Calculated properties

We ran HSE06-D3(BJ)//r²SCAN+rVV10 on the reaction Zr(NH3)* + 4 F* → Zr vacancy + ZrF4(NH3)(g) at a top Zr atom (originally bonded to 6 F) on ZrF₄ (amorphous) (in-plane supercell area: 1.39 nm2) (remark: not checked against measurements; one site of one small amorphous model) and found that its energy required for desorption of the etch product is 3.30 eV. When the reaction Zr(OH)4* → Zr vacancy + Zr(OH)4(g) at a top Zr atom (originally bonded to 6 F) on β-ZrF₄ (100) facet (in-plane supercell area: 1.54 nm2) is calculated with RPBE//r²SCAN+rVV10 (remark: not checked against measurements), the energy required for desorption of the etch product is 1.29 eV. When the reaction Sc(THF)2* + 3 F* → Sc vacancy + ScF3(THF)2(g) at a top Sc atom (originally bonded to 5 F) on (100) ScF₃ at the fivefold site (in-plane supercell area: 1.62 nm2) is calculated with ωB97M-V//r²SCAN+rVV10 (remark: not checked against measurements; a state may be metastable; includes a rearrangement of the surface; the vacancy's form may be peculiar to r2SCAN+rVV10), the energy required for desorption of the etch product is 4.89 eV. We ran HSE06-D3(BJ)//r²SCAN+rVV10 on the reaction Zr(acac)3* + F* → Zr vacancy + ZrF(acac)3(g) at a top Zr atom (originally bonded to 6 F; already out on the surface, 6.4 Å from its lattice site) on fluorinated (1̄11) surface of monoclinic ZrO₂ with 18.0 F atoms per nm² (after surface restructuring, in a cell of 1.33 nm²) (remark: not checked against measurements; crowded by its periodic images; the surface has many rebuilt forms, and lower ones may exist; the surface is metastable, as it has a lower form) and found that its energy required for desorption of the etch product is 4.27 eV. We ran RPBE//r²SCAN+rVV10 on the reaction Mn(OCH3)2* → Mn vacancy + Mn(OCH3)2(g) at a top Mn atom (originally bonded to 5 Cl) on MnCl₂ surface with (101̄4) orientation (in-plane supercell area: 1.58 nm2) (remark: not checked against measurements) and found that its energy required for desorption of the etch product is 1.52 eV. We ran ωB97M-V//r²SCAN+rVV10 on the reaction Sn(CH3CN)* + 4 F* → Sn vacancy + SnF4(CH3CN)(g) at a top Sn atom (originally bonded to 6 F) on SnF4(001) (1.65 nm² cell) (remark: not checked against measurements) and found that its energy required for desorption of the etch product is 4.47 eV. We ran HSE06-D3(BJ)//r²SCAN+rVV10 on the reaction CaCl2(NH3)2* + 2 H* (on O) → Ca vacancy holding 2 H + CaCl2(NH3)2(g) at a top Ca atom (originally bonded to 5 O) on pristine CaO(100) surface (in-plane supercell area: 1.37 nm2) (remark: not checked against measurements; a state may be metastable) and found that its energy required for desorption of the etch product is 3.52 eV. We ran r²SCAN+rVV10 on the reaction Cu(acnac)2* → Cu vacancy + Cu(acnac)2(g) (acnac = 4-iminopent-2-en-2-olate) at a top Cu atom (originally bonded to 4 Cl) on CuCl₂ surface with (001) orientation (in-plane supercell area: 1.67 nm2) (remark: not checked against measurements; a lower magnetic state may exist; a state is an ion pair, not a neutral adsorbed molecule; a state may be metastable; an electron also moves, which the equation doesn't show; its electronic state is in doubt) and found that its energy required for desorption of the etch product is 2.03 eV. We ran rev-vdW-DF2//r²SCAN+rVV10 on the reaction In(N2H4)2* + 3 F* → In vacancy + InF3(N2H4)2(g) at a top In atom (originally bonded to 6 F) on InF₃ surface with (011̄2) orientation (in-plane supercell area: 1.17 nm2) (remark: not checked against measurements; a state may be metastable) and found that its energy required for desorption of the etch product is 4.52 eV. We ran rev-vdW-DF2//r²SCAN+rVV10 on the reaction HfH* + 3 F* → Hf vacancy + HfHF3(g) at a top Hf atom (originally bonded to 6 F) on HfOF₂ (amorphous) (in-plane supercell area: 1.39 nm2) (remark: not checked against measurements; one site of one small amorphous model) and found that its energy required for desorption of the etch product is 2.22 eV. When the reaction Al(C2H5)2* + F* → Al vacancy + AlF(C2H5)2(g) at a top Al atom (originally bonded to 6 F) on α-AlF3(01-12) at its sixfold site (1.92 nm² cell) is calculated with HSE06-D3(BJ)//r²SCAN+rVV10 (remark: not checked against measurements; a state may be metastable), the energy required for desorption of the etch product is 3.74 eV. When the reaction GaI3* → GaI3(g) at the added Ga atom (originally bonded to 6 F) on GaF₃(011̄2) plus one GaF₃ unit (in-plane supercell area: 2.01 nm2) is calculated with HSE06-D3(BJ)//r²SCAN+rVV10 (remark: not checked against measurements; a state may be metastable), the energy required for desorption of the etch product is 1.94 eV.